Calculated properties

amorphous Ga-Zn oxide (Ga:Zn = 2:1), O atom (bonded to 2 Ga and 2 Zn; 3.40 Å from the defect) at an O vacancy with one H 2.3 Å away (charge -1; as H on metal; the missing O was bonded to 2 Ga and 1 Zn; the metals nearest to the vacant site are Zn at 1.2 Å, Ga at 1.7 Å, Ga at 2.5 Å, Ga at 3.0 Å and Ga at 3.1 Å)
functional: r2SCAN meta-GGA
remark: not checked against measurements; a learned potential made the glass; metals trap two of the electrons; without the cell's charged background, about 0.2 eV higher per unit of positive charge; with the core hole its sign may differ
initial-state O 1s core-level binding energy shift relative to the O average in the defect-free film: 0.01 eV
initial-state O 1s core-level binding energy shift relative to the same atom in the defect-free structure: 0.08 eV

Si<sub>2</sub>Cl<sub>6</sub> on a C54 TiSi<sub>2</sub>(131) surface terminated by both Si and Ti atoms (indexed with a < b < c)
functional: r2SCAN+rVV10//rev-vdW-DF2
remark: the same calculation in rev-vdW-DF2 missed its lab check
ΔE<sub>ads</sub> (negative for stable adsorption): -1.21 eV
formation energy w.r.t. HCl(g) + SiH<sub>4</sub>(g) + H<sub>2</sub>(g): -6.13 eV

reaction NbCp(CO)4(g) + 10/3 SiH2I2(g) → NbSi2(s) + 5/3 CH3CCH(g) + 4/3 SiI2(g) + 4 CO(g) + 1/2 H2(g) + 4 HI(g)
functional: ωB97M(2) with measured sublimation enthalpies and rev-vdW-DF2's formation energy of the solid
remark: the same calculation in ωB97M-V missed its lab check
reaction enthalpy at 298 K: 6.96 eV

HF attack on a SiH<sub>2</sub>(GeH<sub>3</sub>)-GeH<sub>3</sub> cluster representing SiGe with Si–Ge bond rupture in aqueous medium, 1 additional explicit water molecule(s), etchant 1 mol/L, associative pathway
functional: DLPNO-CCSD(T)/CBS//B3LYP-D4 plus ωB97M-V/SMD solvation
remark: this method missed its lab check; ωB97M-V's barriers for Ge and SiGe are far above those from measured etch rates
ΔG‡(25 °C, largest rise from reactants or any earlier minimum): 145.7 kJ/mol
log10 of the Eyring rate constant per bond (s⁻¹) at 25 °C and 1 M etchant: -12.7

2H-MoTe<sub>2</sub> (No. 194), gadolinium substituting for molybdenum (Gd<sub>Mo</sub>)
functional: HSE06 hybrid DFT
nearest-neighbour Gd–Te distance, charge state -3: 2.91 Å
off-center displacement of Gd (charge state -3): 0.00 Å

Si-O scission of Si(CH<sub>2</sub>OH)(OH)<sub>2</sub>-OSiH<sub>3</sub> by HF<sub>2</sub>⁻ in water, modelling a low-k film or a silane-derived monolayer, associative attack at 1 molar etchant, with 3 more water molecules included explicitly
functional: ωB97M-V/SMD//B3LYP-D4
remark: this method missed its lab check
ΔG‡(25 °C, largest rise from reactants or any earlier minimum): 41.1 kJ/mol
log10 of the Eyring rate constant per bond (s⁻¹) at 25 °C and 1 M etchant: 5.6
log10 of the bimolecular Eyring rate constant per bond (L mol⁻¹ s⁻¹, 25 °C, dilute limit): 5.6

C-type Y<sub>2</sub>O<sub>3</sub>, vanadium substituting for yttrium, ground-state structure at each charge state q
functional: DD-r2SCAN
remark: its two charges lie on unlike sites or axes; not checked against measurements
(+1/0) defect level above the top of the valence band: 2.96 eV
pressure coefficient of ε(+1/0) − E<sub>V</sub>: 17 meV/GPa
pressure coefficient of E<sub>C</sub> − ε(+1/0): 12 meV/GPa

the gas-phase oxidative addition RhCl3 + PH3 → RhH(PH2)Cl3
functional: PW6B95-D3(BJ)//ωB97X-D3(BJ)
remark: the same calculation in ωB97M-V missed its lab check on activation energies; a ground state's spin is unsure; spin-contaminated; a lower saddle may exist
enthalpic barrier at 298 K from infinitely separated reactants along the singlet reaction path: -28.4 kJ/mol

reaction Al(CH<sub>3</sub>)<sub>2</sub>Cl* → Al(CH<sub>3</sub>)Cl* + CH<sub>3</sub>* on Al-terminated Al<sub>3</sub>Ti(110) precovered with 3.6 CH<sub>3</sub>CH(CH<sub>3</sub>)O per nm², 1.4 nm² of surface per periodic cell
functional: rev-vdW-DF2
remark: this method missed its lab check on clean surfaces' barriers; the layer rearranges into a higher form than its reference, and a lower one may exist; no saddle, and the path may rise further
highest energy on the proposed pathway, relative to the vapour-phase reactant: -0.55 eV

SiO<sub>2</sub> layer on the (111) surface of silicon, Si atom (bonded to 3 Si at 2.35 to 2.36 Å; 0.0 Å from the defect's centre; 0.7 Å into the Si from the interface) at a Si dangling bond (backed by three Si, a centre of the Pb family) (charge -1; 0.7 Å into the Si from the interface) in a stack
functional: HSE06 hybrid DFT
remark: one small model of the interface
IAO-derived net atomic charge q(Si) in the ground state: -0.26 e

gas-phase protolysis Co(Me-amd)2 + N2H4 → Co(Me-amd)(NH2NH) + HMe-amd, HMe-amd: N,N'-dimethylacetamidine, Me-amd: N,N'-dimethylacetamidinate
functional: transition-state theory with Eckart tunneling on r2SCAN-D4//ωB97X-D3(BJ)
remark: the same calculation in ωB97M-V missed its lab check on rates; in ωB97M-V at 300 °C it's limited by the products' separation, so only an upper bound; a ground state's spin is unsure; overstated, as the saddle lies below the reactants
log10 k at 100 °C (high-pressure limit, k in cm³ molecule⁻¹ s⁻¹): -16.8
log10 k at 200 °C (high-pressure limit, k in cm³ molecule⁻¹ s⁻¹): -14.7
log10 k at 300 °C (high-pressure limit, k in cm³ molecule⁻¹ s⁻¹): -13.3
log10 k at 400 °C (high-pressure limit, k in cm³ molecule⁻¹ s⁻¹): -12.3

amorphous InGaZnO<sub>4</sub> with 6.9 OH/nm², band of the bend of OH bonded to Ga and In (the highest in wavenumber of 3 such; one mode per cell) at the reacting site before the step O-H* + O-SiH2(NEt2)* → (O)2SiH2* + HNEt2 (earlier: SiH2(NEt2)2 binds at O-H and loses NEt2 as HNEt2), cell covering 1.2 square nanometres
functional: r2SCAN+rVV10
remark: such values missed their lab check in r2SCAN+rVV10; one small patch, and a learned potential made the glass
harmonic frequency ω: 1164 cm-1

reaction chd* → cyclo[CH2CHCHCHCHCH]* + H* on Ir(111) precovered with 1.9 (MeCp) per nm², 1.61 nm² cell, chd: 1,3-cyclohexadiene
functional: harmonic transition-state theory on RPBE//rev-vdW-DF2
remark: may be too fast, as any rise to the separated fragments isn't counted
log₁₀ of the forward rate constant k<sub>f</sub> (s⁻¹) at 200 °C: 5.5
log₁₀ of the forward rate constant k<sub>f</sub> (s⁻¹) at 300 °C: 6.8
log₁₀ of the forward rate constant k<sub>f</sub> (s⁻¹) at 400 °C: 7.8

non-crystalline Ga<sub>2</sub>O<sub>3</sub>, Ga atom (bonded to 4 O; to 5 O without the defect; 3.44 Å from the defect) at an O vacancy holding two H (charge 0; as two H on metals; the missing O was bonded to 3 Ga; nearest metals Ga at 1.9 Å, Ga at 2.2 Å, Ga at 2.6 Å, Ga at 2.7 Å and Ga at 2.9 Å)
functional: r2SCAN meta-GGA
remark: not checked against measurements; a learned potential made the glass; with the core hole its sign may differ
initial-state Ga 1s core-level binding energy shift relative to the Ga average in the defect-free film: -0.47 eV
initial-state Ga 1s core-level binding energy shift relative to the same atom in the defect-free structure: -0.44 eV

cubic ordered Ga<sub>0.75</sub>Al<sub>0.25</sub>P (No. 215), interstitial silver (Ag<sub>i</sub>), atomically ordered alloy
functional: HSE06 hybrid DFT
nearest-neighbour Ag–P distance, charge state +1: 2.47 Å
nearest-neighbour Ag–P distance, charge state -1: 2.32 Å

tetragonal Ta<sub>4</sub>N<sub>3</sub> (No. 139), C at a vacancy trap on the N sublattice, energetically most favorable N site, C adjacent to 6 Ta
functional: PBEsol on rescaled r2SCAN geometries
remark: not checked against measurements
binding energy E<sub>b</sub> between the vacancy and the C interstitial (zero-point vibrations omitted, positive if binding is favourable): 0.61 eV
energy released when the vacancy captures an interstitial C atom (positive if exothermic, with r²SCAN zero-point correction): 0.59 eV